Simulation summary

Calculations on EuMgH4 [Cmc2_1] with r²SCAN shifted to the HSE06 gap yield a n_∞ of 2.24, an optical dielectric constant of 5.01, a n at 589 nm of 3.06, a birefringence Δn at long wavelengths of 0.036, a Δn(589 nm) of 0.400 and an optical absorption edge at 1 μm⁻¹ (direct transitions only) of 1.99 eV.